First-principles data

| Compound | Space group | Case | Functional | Remark | Magnetic moment [μB/atom] |
|---|---|---|---|---|---|
| Ti2Co3Ga | P-3m1 | (10-10) surface, 7.1 Å film | r²SCAN+rVV10 | doubtful | 0.39 |
| RhNiCu2 | C2/m | (010) surface, 5.1 Å film | DFT-r2SCAN | - | 0.39 |
| BaCuMnSe3 | Cmcm | (110) surface, 3.8 Å film | DFT-r2SCAN | - | 0.67 |
| XA-type Fe2CoSi | - | (110)-oriented surface, slab thickness = 3.9 Å | HISS | - | 2.00 |
| SmNi2Si2 | I4/mmm, no. 139 | - | DFT-r2SCAN | - | 1.21 |
| Y2FeCo3 | P63/mmc, no. 194 | (10-10)-oriented surface, slab thickness = 13.2 Å | optPBE-vdW | - | 0.76 |
| Fe8Al3 | R-3m, no. 166 | (10-11)-oriented surface, slab thickness = 6.9 Å | DFT-r2SCAN | - | 1.87 |
| Ti2MoCo | P4/mmm, no. 123 | - | DFT-PBEsol | - | 0.07 |